## NbMnPd$_6$ in P4/mmm, no. 123, under 10 GPa pressure
OFR2 results
net moment: 0.57 μB/atom

## WMnFeZn in F-43m, no. 216, at the lattice parameters of WMnFeAl
DFT (PBEsol) results
net moment: 0.21 μB/atom

## Ti$_3$Se$_4$ in C2/m, no. 12, under 4 GPa pressure
DFT (PBEsol) results
remark: doubtful
net moment: 0.00 μB/atom

## AgMn$_2$GaSe$_4$ in I-42m, no. 121
mTASK results
remark: not the ground state
net moment: 1.25 μB/atom

## PuIn2 in P6/mmm
hybrid DFT (HSE06) results
remark: not the ground state; doubtful: it relaxed to a cell whose proportions differ from the given one's by over 8%
net moment: 1.95 μB/atom

## manganese telluride in I4/m, no. 87, at the lattice parameters of NiTe
DFT (r2SCAN) results
net moment: 1.81 μB/atom

## Mn$_6$CN$_2$ in P-31m, no. 162, under 10 GPa pressure
DFT (r2SCAN) results
net moment: 1.58 μB/atom

## MnFeCo$_2$Pb$_2$ in Pmc2$_1$, no. 26
DFT (LDA) results
net moment: 1.28 μB/atom

## GdCo$_2$Ge$_2$ in I4/mmm, no. 139, shear strain of +1.5% between the [001] and [100] directions
DFT (r2SCAN) results
remark: doubtful
net moment: 0.00 μB/atom

## Co$_2$Ga$_2$Se$_5$ in P-3m1, no. 164
HSEsol results
net moment: 0.22 μB/atom

## LaMnSb2 in P4/nmm
AM05 results
net moment: 0.00 μB/atom

## Fe$_2$RuNi$_2$Cu in C2, no. 5, ++− spin pattern
DFT (r2SCAN) results
net moment: 0.37 μB/atom

## Ni2CoSn in F-43m
AM05 results
net moment: 0.24 μB/atom

## RuAl$_4$Ni$_5$ in P3m1, no. 156
HISS results
net moment: 0.38 μB/atom

## Co$_2$Ir$_2$CuRu$_2$ in Pm, no. 6
DFT (r2SCAN) results
net moment: 0.65 μB/atom

## YCr2Si2 in I4/mmm
DFT (r2SCAN) results
net moment: 0.00 μB/atom

## ZrCrIr$_6$ in P4/mmm, no. 123, at the lattice parameters of VCrIr$_6$
DFT (r2SCAN) results
net moment: 0.15 μB/atom

## MgRh$_4$CoGa$_2$ in P4/mmm, no. 123, shear strain of +1.2% between the [001] and [110] directions
HISS results
net moment: 0.40 μB/atom

## HfMo$_2$TiO$_8$ in P2/m, no. 10
WC results
net moment: 0.33 μB/atom

## NaRuBiSbO$_6$ in R3, no. 146, (0001)-plane biaxial strain: +2.4%
hybrid DFT (HSE06) results
net moment: 0.10 μB/atom

## Cr$_2$Ru$_3$Al in P4/mmm, no. 123
optB88-vdW+SOC results
net moment: 0.49 μB/atom

## MnCo$_2$Al$_3$ in P4/mmm, no. 123
hybrid DFT (HSE06) results
remark: doubtful: the cell isn't fully relaxed
net moment: 0.91 μB/atom

## FeCuO3 in R-3
rev-vdW-DF2 results
net moment: 0.00 μB/atom

## Sr$_2$HfFeO$_6$ in Fm-3m, no. 225
DFT (r2SCAN) results
net moment: 0.20 μB/atom

## FePdNi in C2/m
DFT (PBEsol) results
net moment: 1.23 μB/atom

## ScIrFeB$_2$ in I-4m2, no. 119
r²SCAN+rVV10 results
net moment: 0.46 μB/atom

## MnGeO$_2$ in Cmc2$_1$, no. 36, (010)-plane biaxial strain: -2%
hybrid DFT (HSE06) results
net moment: 0.00 μB/atom

## FeSi$_4$O$_4$ in Cmmm, no. 65
rev-vdW-DF2 results
net moment: 0.23 μB/atom

## trigonal K$_3$ErV$_2$O$_8$
PBEsol0 results
net moment: 0.21 μB/atom

## vanadium diselenide in P-3m1, no. 164, alternating spin-up and spin-down (0001) planes
MS-PBEl results
remark: doubtful
net moment: 0.00 μB/atom

## Ag$_2$Ni$_2$TeO$_6$ in C2/m, no. 12
DFT (PBEsol) results
net moment: 0.36 μB/atom

## Ag$_2$CuF$_4$ in Cmce, no. 64, (001)-plane biaxial strain: +1%
PBEsol+U+D3(BJ) results
net moment: 0.14 μB/atom